Within DFT-PBEsol, the band of the C-H stretch of CH bonded to two C and Hf (5 modes per cell) at the reacting site before the step O-Hf(C5H5)(NMe2)(OH)* + H2O → O-Hf(C5H5)(OH)2* + HNMe2 (earlier: HfCp(NMe2)3 binds at O-H and loses NMe2 as HNMe2, then H2O replaces the grafted group's NMe2 with OH, releasing HNMe2) on hydroxylated α-cristobalite SiO2(101) (single silanols, 4.9 OH/nm²) (simulation cell of 1.6 nm²) (remark: such values missed their lab check in r2SCAN+rVV10) is found to have a mean harmonic wavenumber weighted by IR intensity of 3147 cm⁻¹.

Within RPBE at r²SCAN's lattice, an oxygen atom occupying an antimony lattice site in gallium antimonide-I (charge +1, C3v symmetry, local vibrational mode: the 2nd highest of 3) is found to have a vibrational wavenumber in the harmonic approximation using a cell with 64 sites and a single k point of 253 cm⁻¹.

The band of the C-H stretch of CH3 bonded to C (one mode per cell) at the reacting site after the step Hf(NEtMe)4 → Hf(NEtMe)3* + NEtMe* on clean p(2×2)-reconstructed Ge(100) surface with asymmetric dimers (simulation cell of 1.3 nm²) was studied in r²SCAN+rVV10 (remark: the product may have lower forms), where its harmonic normal-mode frequency equals 3068 cm⁻¹, its Morse-corrected vibrational frequency equals 2935 cm⁻¹ and its harmonic frequency with H replaced by D equals 2263 cm⁻¹.

Within rev-vdW-DF2, the band of the C-H stretch of CH3 bonded to Mo and Si (the 3rd highest in wavenumber of 3 such; one mode per cell) at the reacting site after the step SiHMe3 → SiMe3* + H* on clean (110) surface of molybdenum (simulation cell of 1.1 nm²) (remark: such values missed their lab check in r2SCAN+rVV10; the product may have lower forms) is found to have a harmonic normal-mode frequency of 2513 cm⁻¹.

Within DFT-r2SCAN, the silicon–silicon complex (Si_Hf–Si_Hf) in monoclinic hafnium oxide (P2_1/c, monoclinic) (charge +1, C1 symmetry, local vibrational mode: the 2nd highest of 2, mainly a stretch of O-Si) (remark: its lab check passed, but had no case like this) is found to have a mode frequency (harmonic) of 873 cm⁻¹, a vibrational wavenumber in the harmonic approximation using a cell with 96 sites and a single k point of 871 cm⁻¹, a harmonic LVM frequency (²⁸Si → ³⁰Si at both defect Si atoms) of 864 cm⁻¹ and a harmonic wavenumber after ¹⁶O → ¹⁸O isotopic substitution of one oxygen atom 1.66 Å from the defect's silicon of 850 cm⁻¹.

Within HSE06 at r²SCAN's lattice, Na on Zn's site next to S on O's site in wurtzite ZnO (P63mc) (charge +3, C1 but nearly Cs symmetry, local vibrational mode: the highest of 6 found about its light atoms) (remark: its lab check passed, but had no case like this; further local modes may be missing) is found to have a mode frequency (harmonic) of 828 cm⁻¹.

Within rev-vdW-DF2, the band of the rock of CH3 bonded to C (mixed with the twist of CH2 bonded to C and two Ru; the 4th highest in wavenumber of 4 such; one mode per cell) at the reacting site after the step ZnEt2 → ZnEt* + Et* on (2×2)-O/Ru(0001), 0.25 ML in hcp hollow sites (simulation cell of 1.0 nm²) (remark: such values missed their lab check in r2SCAN+rVV10; the product may have lower forms) is found to have a harmonic normal-mode frequency of 852 cm⁻¹.

Within r²SCAN+rVV10, the band of the scissor of SiH2 bonded to three Ir (one mode per cell) at the reacting site before the step SiH3* → SiH2* + H* (earlier: SiH4 dissociates at its bond to H) on clean (111) surface of iridium (simulation cell of 1.0 nm²) (remark: such values missed their lab check in r2SCAN+rVV10; one H had left the Si atom beforehand, which the equation doesn't show) is found to have a harmonic normal-mode frequency of 945 cm⁻¹ and a harmonic frequency with H replaced by D of 683 cm⁻¹.

The band of the scissor of NH2 bonded to Hf and Si (3 modes per cell) at the reacting site after the step N-H* + HfI4 → N-HfI3* + HI on β-phase Si3N4 (0001) surface with areal densities of 6.0 NH2/nm² and 6.0 NH/nm² (simulation cell of 1.5 nm²) was studied in r²SCAN+rVV10 (remark: such values missed their lab check in r2SCAN+rVV10; the product may have lower forms), where its mean harmonic wavenumber weighted by IR intensity equals 1539 cm⁻¹ and its harmonic frequency with H replaced by D equals 1131 cm⁻¹.

Within r²SCAN+rVV10, the band of the O-H stretch of OH bonded to two La (one mode per cell) at the reacting site after the step O-H* + HfCl4 → O-HfCl3* + HCl on hydroxylated (0001) surface of hexagonal La2O3 with 10.0 OH groups per square nanometer (simulation cell of 1.2 nm²) (remark: such values missed their lab check in r2SCAN+rVV10; one of several forms of this termination; the product may have lower forms) is found to have a harmonic normal-mode frequency of 3818 cm⁻¹, a Morse-corrected vibrational frequency of 3631 cm⁻¹ and a harmonic frequency with H replaced by D of 2780 cm⁻¹.

Within DFT-PBEsol, the band of the bend of OH bonded to Ga and In (the lower in wavenumber of 2 such; one mode per cell) at the reacting site before the step O-H* + O-SiH3* → (O)2SiH2* + H2 (earlier: SiH3(NiPr2) binds at O-H and loses NiPr2 as HNiPr2) on amorphous InGaZnO4 with 6.9 OH per nm² (1.2 nm² cell) (remark: such values missed their lab check in r2SCAN+rVV10; one small patch, and a learned potential made the glass; less sure, as it couples to atoms that were held) is found to have a harmonic normal-mode frequency of 413 cm⁻¹.

The band of the C-C stretch of CH bonded to two C and Hf (mixed with the bend of CH bonded to two C and Hf; C-C stretch of CH3 bonded to C; the 4th highest in wavenumber of 4 such; one mode per cell) at the reacting site after the step O-H* + Hf(MeCp)2Me(OMe) → O-Hf(MeCp)2(OMe)* + CH4 on hydroxylated α-Al2O3(0001) surface with 15.3 bridging OH groups per nm² (simulation cell of 1.4 nm²) was studied in r²SCAN+rVV10 (remark: such values missed their lab check in r2SCAN+rVV10; the product may have lower forms), where its harmonic normal-mode frequency equals 1275 cm⁻¹ and its harmonic frequency with H replaced by D equals 1224 cm⁻¹.

Within HSE06 at r²SCAN's lattice, the gallium–nitrogen complex (Ga_As–N_As) in cubic gallium arsenide (charge -2, Cs symmetry, local vibrational mode: the 2nd highest of 3) is found to have a vibrational wavenumber in the harmonic approximation using a cell with 64 sites and a single k point of 456 cm⁻¹.

Within r²SCAN+rVV10, the band of the rock of CH3 bonded to N (the 2nd highest in wavenumber of 4 such; one mode per cell) at the reacting site after the step SiMe3(NMe2) → SiMe3* + NMe2* on clean (111) surface of aluminum (simulation cell of 1.1 nm²) (remark: such values missed their lab check in r2SCAN+rVV10; the product may have lower forms) is found to have a harmonic normal-mode frequency of 1136 cm⁻¹ and a harmonic frequency with H replaced by D of 909 cm⁻¹.

Within HSE06 at r²SCAN's lattice, the tin–carbon complex (Sn_C–C_i) in diamond (carbon) (charge -2, Cs symmetry, local vibrational mode: the highest of 6 found about its light atoms, mainly a stretch of C-C) (remark: the defect has a further local mode, which wasn't calculated) is found to have a mode frequency (harmonic) of 1881 cm⁻¹.

The band of the Hf-N stretch of N bonded to two C and Hf (mixed with the rock of CH3 bonded to C; 2 modes per cell) at the reacting site after the step Si-H* + Hf(NEtMe)4 → Si-Hf(NEtMe)3* + HNEtMe on H-passivated Si(111) surface with one H bonded to each top-layer Si (simulation cell of 1.2 nm²) was studied in DFT-PBEsol (remark: the product may have lower forms), where its mean harmonic wavenumber weighted by IR intensity equals 568 cm⁻¹.

The nitrogen–vacancy complex (N_O–V_O) in romarchite (tin monoxide) (charge +1, C1 symmetry, local vibrational mode: the only one) was studied in PBEsol at r²SCAN's lattice (remark: its lab check passed, but had no case like this), where its mode frequency (harmonic) equals 573 cm⁻¹.

The fluorine–oxygen complex (F_S–O_S) in 2H-molybdenum disulfide (2H polytype, at the measured lattice, charge +1, C3v symmetry, local vibrational mode: the 2nd highest of 3, 2-fold degenerate) was studied in DFT-HSE06, where its mode frequency (harmonic) equals 522 cm⁻¹.

Within DFT-r2SCAN, the lithium–vacancy complex (Li_Zn–V_Zn) in sphalerite zinc selenide (charge -1, Cs symmetry, local vibrational mode: the highest of 2) is found to have a mode frequency (harmonic) of 417 cm⁻¹, a vibrational wavenumber in the harmonic approximation using a cell with 64 sites and a single k point of 420 cm⁻¹ and an ω_harm (⁶Li substituted for ⁷Li at the defect Li) of 449 cm⁻¹.

The sodium–oxygen complex (Na_Ca–O_F) in cubic calcium fluoride (charge +2, Cs symmetry, local vibrational mode: the highest of 2, mainly a stretch of F-O) was studied in PBEsol at r²SCAN's lattice (remark: the structure may be metastable in r2SCAN; the structure changed as it relaxed), where its vibrational wavenumber in the harmonic approximation using a cell with 72 sites and a single k point equals 868 cm⁻¹.

The chlorine–phosphorus complex (Cl_Te–P_Te) in zinc blende cadmium telluride (charge 0, Cs symmetry, local vibrational mode: the highest of 4, mainly a stretch of Cd-P) was studied in HSE06 at r²SCAN's lattice, where its vibrational wavenumber in the harmonic approximation using a cell with 64 sites and a single k point equals 330 cm⁻¹.

Within PBEsol at r²SCAN's lattice, Be on Al's site next to Si on Al's site in wurtzite AlN (P63mc) (charge 0, C1 symmetry, local vibrational mode: the 2nd highest of 2, mostly of atoms other than the defect's Si and Be, in a phonon gap) (remark: its lab check passed, but had no case like this) is found to have a mode frequency (harmonic) of 582 cm⁻¹.

The nitrogen–vacancy complex (N_S–V_S) in 2H-tungsten disulfide (2H polytype, at the measured lattice, charge -1, C1 symmetry, local vibrational mode: the 2nd highest of 4) was studied in DFT-HSE06, where its mode frequency (harmonic) equals 620 cm⁻¹.